Simulation summary

Yb2SeS (P4/mmm) / r2SCAN+rVV10 (remark: doubtful: it includes the strain energy of another functional's geometry) / formation energy referenced to the Fm$\bar{3}$m phases of YbSe and YbS 19.09 meV/atom
cubic ordered YbSe$_{0.75}$S$_{0.25}$ (Pm$\bar{3}$m) / r2SCAN+rVV10 (remark: doubtful: it includes the strain energy of another functional's geometry) / formation energy referenced to the Fm$\bar{3}$m phases of YbSe and YbS 13.85 meV/atom